Calculated properties

crystal	method	remark	result
In0.3125Al0.6875As0.6875Sb0.3125/MgS0.25Se0.75 on InP(110)	HSE06 + spin-orbit coupling	-	valence band discontinuity ΔE_v (positive if higher in the first layer) 2.228 eV; calculated E_g(first layer) 1.457 eV; calculated E_g(second layer) 3.614 eV
TaN(10-10) [P-6m2]/Li2Se(110)	r²SCAN+rVV10	this method failed a lab check: work of separation	interfacial work of separation 0.66 J m⁻²
Ge0.9La0.1O1.42N0.35 gate dielectric on Si3Ge	DFT-r2SCAN	a learned potential made the glass; this method failed its lab check	dielectric film density 4.255 g/cm3; optical dielectric constant of the insulator 3.203
TaP(103)/Nb5B6(010)	r²SCAN+rVV10	-	interfacial work of separation 4.53 J m⁻²; shortest nearest-neighbour distance across the interface 2.41 Å; contact potential V_c 0.89 eV
ScAs(100)/KPrS2(10-14)	r²SCAN+rVV10	this method failed a lab check: work of separation	interfacial work of separation 0.56 J m⁻²
Pm-3m TiIr3(100) on Pm-3m SrZrO3(100)	r²SCAN+rVV10 with HSE06 band edges	this method failed a lab check: a barrier's change between two metals on one substrate	Φ_Bn 1.24 eV; Φ_Bp 3.61 eV
Li2O(111)/4H SiC(11-20) heterostructure	r²SCAN+rVV10 with HSE06 band edges	-	valence band discontinuity ΔE_v (positive if higher in the film) -1.08 eV; conduction band discontinuity ΔE_c (positive if higher in the film) 2.44 eV
BaF2(111)/hexagonal Co(0001)	r²SCAN+rVV10	this method missed its lab check	static ε_zz of the film (z along the normal) 7.38
Fm-3m GeTe(100) on Cmcm SnSe(010)	r²SCAN+rVV10	-	interfacial work of separation 0.49 J m⁻²; shortest nearest-neighbour distance across the interface 3.22 Å; dipole potential step across the interface 0.36 eV
K(110) on LaGaO3(120)	r²SCAN+rVV10	-	interlayer distance at the interface 1.53 Å
monolayer SnSe2 stacked on monolayer antimonene	r²SCAN+rVV10	unreliable, as it has next to no gap	interfacial binding energy (E_b) 12.83 meV/Å²; van der Waals gap 3.601 Å; interlayer dipole step 0.504 eV
KNbO3/SrZrO3 heterostructure (substrate: KNbO3(001))	a dielectric-dependent hybrid + spin-orbit coupling	this method failed a lab check: barrier for electrons	conduction band discontinuity ΔE_c (positive if higher in the second layer) 2.562 eV
SiTe2(0001)/rhombohedral Ga2O3(0001)	r²SCAN+rVV10	this method failed a lab check: work of separation	interfacial work of separation 0.43 J m⁻²
Cu(001) on SrF2(111)	r²SCAN+rVV10	this method failed a lab check: a work of adhesion's change between two substrates	interfacial work of separation 0.49 J m⁻²; effective work of adhesion min(W_sep, 2γ_metal) 0.49 J m⁻²; wetting angle 139 °
Sr3Sn2O7(100)/Ba2CaWO6(001) heterostructure	r²SCAN+rVV10 with HSE06 band edges	-	valence band discontinuity ΔE_v (positive if higher in the film) 0.09 eV; conduction band discontinuity ΔE_c (positive if higher in the film) -0.02 eV
AlInAs2(112) [zincblende (110)]/AlInP2(112) [zincblende (110)] heterostructure, coincidence cell 2	DFT-HSE06	not checked against measurements	valence band discontinuity ΔE_v (positive if higher in the film) 0.53 eV; conduction band discontinuity ΔE_c (positive if higher in the film) -0.24 eV
monolayer MoxW1−xS2 (x = 0.5) stacked on monolayer ZrSe2	HSE06 with r²SCAN's spin-orbit shift	-	calculated E_g(bottom layer) 1.075 eV; calculated E_g(top layer) 2.051 eV
CoSi/Si(111), with segregated Ga	r²SCAN with HSE06 band edges	this method failed its lab check	Φ_Bn 0.66 eV; Φ_Bp 0.46 eV
ZnGeAs2(100)/MgGeP2(001) heterostructure	r²SCAN+rVV10	not checked against measurements	valence band discontinuity ΔE_v (positive if higher in the film) 0.66 eV; conduction band discontinuity ΔE_c (positive if higher in the film) -0.43 eV
Zr2Ga/β-Ga2O3(100)	DFT-r2SCAN	-	interfacial energy -2.95 J m⁻²
ML WSSe (S side down) on an Os(0001) electrode	r²SCAN+rVV10	-	work per unit area to rigidly separate the interface 1.518 J m⁻²; equilibrium interlayer distance d_eq 2.327 Å; WF of the contact 5.358 eV; change in E_vac after adding the 2D layer -1.439 eV
BaTiF6(01-12)/CdSnAs2(110)	r²SCAN+rVV10	-	interfacial work of separation 0.30 J m⁻²; shortest nearest-neighbour distance across the interface 2.34 Å; dipole potential step across the interface -0.55 eV
Ba2Nb5O9(001)/Ni3Se2(10-11)	r²SCAN+rVV10	-	interfacial work of separation 1.22 J m⁻²; shortest nearest-neighbour distance across the interface 3.35 Å; contact potential V_c -2.63 eV
MoB(001)/MgTa2O6(100)	r²SCAN+rVV10	this method failed a lab check: work of separation	interfacial work of separation 1.27 J m⁻²
largely disordered Hf3Pt/Al2O3 stack, with 7 interfacial O atoms per nm²	DFT-r2SCAN	a learned potential made the glass	work function of the separated electrode 3.725 eV
RbO(011)/In4Sn3O12(001)	r²SCAN+rVV10	-	interfacial work of separation 1.00 J m⁻²; shortest nearest-neighbour distance across the interface 2.12 Å; dipole potential step across the interface -3.24 eV
I41/amd Mo2N(100) on P63/mmc Li3P(10-10)	r²SCAN+rVV10	-	shortest nearest-neighbour distance across the interface 1.84 Å; dipole potential step across the interface 2.34 eV
Mn2Au(001)/MgO(100)	r²SCAN+rVV10	this method failed a lab check: work of separation	interfacial work of separation 0.73 J m⁻²
Ag solute in W at 800 K	DFT-r2SCAN	-	free energy change per solute atom on segregation from the bulk to grain boundaries -1.329 eV; ΔE_seg (deepest site) -1.715 eV; change in crystal volume due to one solute atom 0.977 Å^3
MgB2/ZnO(0001)	DFT-r2SCAN	-	interfacial energy -2.50 J m⁻²
I-42d AgAlTe2(110) on F-43m AlSb(110)	r²SCAN+rVV10 with HSE06 band edges	not checked against measurements	valence band discontinuity ΔE_v (positive if higher in the film) -0.50 eV; conduction band discontinuity ΔE_c (positive if higher in the film) -0.09 eV
Ag(111) on Nb2O5(110)	r²SCAN+rVV10 with HSE06 band edges	-	Φ_Bn 1.24 eV